{"compound": "YUO4", "space_group": "I41/amd", "method": "r2SCAN+U", "remark": "the magnetic order is undecided", "net moment [μB per atom]": 0.17}
{"compound": "orthorhombic NaLiGa2Te4 (sodium lithium gallium telluride)", "space_group": "Amm2", "method": "HSEsol", "net moment [μB per atom]": 0.00}
{"compound": "ZnMn2O3", "space_group": "P-4m2", "method": "r²SCAN", "net moment [μB per atom]": 0.00}
{"compound": "trigonal CsLi3Cd2Se4 (cesium lithium cadmium selenide)", "space_group": "P3m1", "method": "r²SCAN", "net moment [μB per atom]": 0.00}
{"compound": "YHf2Os3", "space_group": "P4/mmm", "method": "r²SCAN", "net moment [μB per atom]": 0.00}
{"compound": "tetragonal BeB2S4", "space_group": "I-42m", "method": "HSEsol", "net moment [μB per atom]": 0.00}
{"compound": "monoclinic VCl4 (vanadium(IV) chloride)", "space_group": "P2/m", "method": "r2SCAN+rVV10", "net moment [μB per atom]": 0.00}
{"compound": "K2ZnMnF6", "space_group": "P4/mmm", "method": "r2SCAN+U", "remark": "the magnetic order is undecided", "net moment [μB per atom]": 0.00}
{"compound": "tetragonal Li2MnOSe", "space_group": "P4/mmm", "method": "r2SCAN+rVV10", "net moment [μB per atom]": 0.00}
{"compound": "orthorhombic CdHfO3 (cadmium hafnate)", "space_group": "Pnma", "method": "HSE", "net moment [μB per atom]": 0.00}
{"compound": "ScCoAl5", "space_group": "I4/mmm", "method": "r²SCAN", "net moment [μB per atom]": 0.00}
{"compound": "monoclinic Li5CuO3 (lithium copper oxide)", "space_group": "P2/m", "method": "r2SCANh", "net moment [μB per atom]": 0.00}